DFT results

With HSE03, we obtain for monoclinic BaRhPdBi₂ in P2₁/m a DOS near E_F (about ±0.2 eV) of 0.525 states/eV per atom.

Calculations on the (0001) rhombohedral Ta₄Mo surface in R3̄m (14.1 Å film) with r²SCAN yield a γ_surf of 3.48 J/m².

With PBEsol+U, we obtain for the V_{O}× defect (next to 1 Ir and 2 Sc) in orthorhombic Sc₂IrCrO₈ in Cmmm (24-atom cell) (remark: doubtful) a DOS near E_F (about ±0.4 eV) of 0.473 states/eV per atom, a spin polarization near the Fermi level of -2.68 %, a total spin moment m_s of the cell of 3.632 μB and a maximum local spin moment of 2.394 μB.

With LDA, we obtain for BaMg2AgIn in Fmm2 a DOS near E_F (about ±0.4 eV) of 0.704 states/eV per atom.

Calculations on hexagonal MgIrP in P6̄2m with HSE yield a DOS near E_F (about ±0.4 eV) of 0.151 states/eV per atom.

Calculations on the Ti_{V} defect in hexagonal TaNb₂VN₄ in P6̄m2 (1 in 4) with r²SCAN yield a DOS near E_F (about ±0.4 eV) of 0.263 states/eV per atom.

With PBEsol+D3, we obtain for a two-dimensional crystal of monoclinic GaTe in C2/m (2 layers) an IP of 4.99 eV. Experiment gives GaTe (C2/m) an ionisation energy of 4.95 eV.

Calculations on the (001) LiInSi₂O₆ clinopyroxene surface (7.6 Å film) with GGA-PBEsol yield an EA of 4.47 eV.

With HSE, we obtain for the (100) monoclinic In₆PSb₅ surface in C2 (6.8 Å film) (remark: doubtful: it includes the strain energy of another functional's geometry) a γ_surf of 0.46 J/m².

With LDA, we obtain for the Cl_{Se} defect in tetragonal LiCu₂TaSe₄ in P4̄2m (1 in 16) (remark: doubtful: it includes the strain energy of another functional's geometry) a substitutional energy of 0.69 eV.

Calculations on the (101̄0) trigonal ScAgTe₂ surface in P3̄m1 (10.8 Å film) with GGA-PBEsol yield an EA of 4.67 eV.

Calculations on monoclinic Ni₃Co₂Pt in Pm with HSE yield a computed VBM–CBM gap of 0.00 eV.

With HSE, we obtain for the V_{Cl}× defect in tetragonal KTlCl₂ in P4/mmm (32-atom cell, from the pure elements) (remark: doubtful: it includes the strain energy of another functional's geometry) an energy of formation of 3.80 eV.

With HSE12, we obtain for a neutral Se vacancy (next to 1 Pt and 2 Sn) in a sheet of Sn2PtS4Se2 (27-atom cell) (remark: doubtful) an EA of 4.57 eV.

Calculations on triclinic InGaB₂As₃Sb in P1 with GGA-PBEsol yield a computed VBM–CBM gap of 0.00 eV.

Calculations on the (100) tetragonal ZrNbGa surface in I4/mmm (9.6 Å film) with r²SCAN yield a γ_surf of 2.26 J/m².

Calculations on the (001) B-Ta₂O₅ surface (5.4 Å film) with HSEsol yield a computed VBM–CBM gap of 4.15 eV. In experiments on bulk Ta2O5 (phase not stated), the band gap is 3.9 eV.

Calculations on Sb substituting for Cd (next to 4 Se) in Cd3Se2Te in P31m (1 in 18) with HSE yield a computed E_gap (HOMO-LUMO) of 0.740 eV, a total spin moment m_s of the cell of 1 μB and a maximum local spin moment of 0.512 μB.

With GGA-PBEsol, we obtain for a sheet of HgPF6Br an a of 4.533 Å.

Calculations on the (112̄0) rhombohedral LaYP₂ surface in R3̄m (10.2 Å film) with MS-PBEl yield a work function Φ of 3.34 eV.

With PET-OMat-S (machine-learned potential), we obtain for the Sb_{Te} defect (site 1 of 3) in monoclinic MgHg₂Te₃ in Cc (1 in 18) a substitutional energy of 1.01 eV.

Calculations on monoclinic Pb₄Se₃ in C2/m with HSE yield a DOS near E_F (about ±0.4 eV) of 0.328 states/eV per atom.

Calculations on Ta substituting for W (next to 5 S and 1 Te) in a sheet of W2S3Te (1 in 12) with HSE (remark: doubtful: the k-mesh, or the interpolation on it, may be too coarse) yield a work function Φ of 5.80 eV.

With optB88-vdW, we obtain for the V_{Cr}× defect in cubic CrAl in Fd3̄m (32-atom cell) (remark: doubtful: the moment doesn't fit the electron count, so bands are partly filled on this k-mesh) a computed E_gap (HOMO-LUMO) of 0.000 eV.